[r2SCAN] Fe₂Pd₆Ga (space group Fmmm): μ_0M_s = 0.72 T, spin polarisation at the Fermi level = -48 %